Computed values

r²SCAN run on AlScGa₂O₆ (R3) finished: conduction-band effective mass = 0.39 m₀
PBEsol run on Co₃Ir₃W₂ (P6̄m2) finished: near-Fermi-level density of states (DOS, window half-width ≈ 0.4 eV) = 0.746 states/eV per atom, DOS spin polarization near EF = 3.47 %, largest single-site spin moment (m_max) = 0.521 Bohr magnetons
PBEsol+DMFT run on SnTi₄N₂O (P6̄m2) finished: largest screened d-shell local moment in the paramagnetic phase = 0.132 Bohr magnetons, largest instantaneous d-shell magnetic moment = 1.557 Bohr magnetons, quasiparticle mass renormalization = 1.214
SevenNet-0 (machine-learned potential) run on In₂Ba₃P₄ (C2/m) finished: V/N = 30.6 Å^3/atom
PBEsol run on GaRhO₄ (I4₁md) (remark: without LO-TO splitting) finished: ω_max(Γ) = 737 cm-1
SevenNet-l3i5 (machine-learned potential) run on NiCu₅V₂ (P4̄m2) (remark: doubtful: the cell and its end members may not have kept one structure) finished: energy relative to the composition-weighted average of VNi₃ and VCu₃ in their I4/mmm forms = 13.46 meV/atom
HSE06 run on Cs₃ClBr₂ (P3̄m1), V_Cs× (next to 3 Br and 3 Cl), periodic cell with 24 atoms (remark: doubtful: the run may have ended in a false, metastable or unconverged electronic or spin state) finished: theoretical HOMO-LUMO gap = 0.000 eV
PET-OMat-S (machine-learned potential) run on NiPdPtCo (I4̄m2) finished: lowest optical-branch frequency at the BZ center (negative for an imaginary mode) = 113.9 cm-1
PBEsol run on MgLaPdAg (R3m), (11-20) surface, 7.0 Å film finished: work function = 3.52 eV
r²SCAN run on ZnFeY₂C (P4/mmm), Cu_Fe, 1 of 6 replaced finished: a-axis lattice constant = 4.974 Å, c lattice constant = 3.638 Å, doped-site bond distance d_avg, averaged over the 2 nearest neighbours = 1.878 Å, per-atom volume change ΔV/V0 = 0.826 %
DD-r2SCANH run on Zn₃Cd₂MgTe₆ (Pm) finished: theoretical max. energy gap near EF = 2.237 eV, theoretical HOMO-LUMO gap = 2.237 eV
r²SCAN run on AlGa₄Cu (I4/mcm), Ge_Al, 1 of 4 replaced finished: near-Fermi-level density of states (DOS, window half-width ≈ 0.4 eV) = 0.312 states/eV per atom